Crystal & Space group & System & Functional & Remark & Result \\
\hline
cristobalite-like GeSe2 & I-42d & Ti on Ge's site & DD-RSH-CAM & - & nearest-neighbour Ti–Se distance, charge state 0 2.38 angstrom; displacement of Ti from the lattice site in charge state 0 0.02 angstrom; nearest-neighbour Ti–Se distance, charge state -1 2.46 angstrom; displacement of Ti from the lattice site in charge state -1 0.01 angstrom; nearest-neighbour Ti–Se distance, charge state -2 2.44 angstrom; displacement of Ti from the lattice site in charge state -2 0.39 angstrom \\
As2Se3 & C2/m & interstitial Ti & hybrid DFT (HSE06) & this charge state isn't settled & nearest-neighbour Ti–Se distance, charge state -2 2.33 angstrom \\
substitutional Ti on the Mo site next to Se vacancy in freestanding 2H-MoSe$_2$ monolayer & - & - & hybrid DFT (HSE06) & such sites, shapes and spins missed their lab check & nearest-neighbour Ti–Se distance in charge state +1 2.41 angstrom; Bader net charge on titanium in charge state +1 1.59 e; nearest-neighbour Ti–Se distance in charge state 0 2.44 angstrom; Bader net charge on titanium in charge state 0 1.58 e; total magnetic moment (spin only) in charge state -1 1 Bohr magnetons; nearest-neighbour Ti–Se distance in charge state -1 2.48 angstrom \\
zinc-blende ZnSe & - & titanium at the zinc position ($\mathrm{Ti_{Zn}}$) & DD-RSH-CAM & - & nearest-neighbour Ti–Se distance, charge state +2 2.39 angstrom; displacement of Ti from the lattice site in charge state +2 0.05 angstrom; nearest-neighbour Ti–Se distance, charge state +1 2.48 angstrom; displacement of Ti from the lattice site in charge state +1 0.07 angstrom; nearest-neighbour Ti–Se distance, charge state 0 2.54 angstrom; displacement of Ti from the lattice site in charge state 0 0.04 angstrom \\
an adatom of Ti on free-standing monolayer 1T-SnSe2 & - & - & hybrid DFT (HSE06) & the same atoms are lower as another defect; a carrier spreads over the cell; such sites, shapes and spins missed their lab check & nearest-neighbour Ti–Se distance in charge state 0 2.37 angstrom; z(Ti) − z(outer atomic plane), charge state q = 0 0.47 angstrom; Bader net charge on titanium in charge state 0 1.53 e \\
γ-InSe & R3m & interstitial Ti & r2SCAN+rVV10 & - & nearest-neighbour Ti–Se distance, charge state +2 2.71 angstrom; nearest-neighbour Ti–Se distance, charge state +1 2.67 angstrom \\
orthorhombic germanium selenide & - & titanium at the germanium position ($\mathrm{Ti_{Ge}}$) & r2SCAN+rVV10 & - & nearest-neighbour Ti–Se distance, charge state -2 2.59 angstrom; displacement of Ti from the lattice site in charge state -2 0.82 angstrom \\
wurtzite CdSe & P63mc & interstitial Ti & r2SCAN+rVV10 & - & nearest-neighbour Ti–Se distance, charge state +3 2.49 angstrom; nearest-neighbour Ti–Se distance, charge state +2 2.81 angstrom \\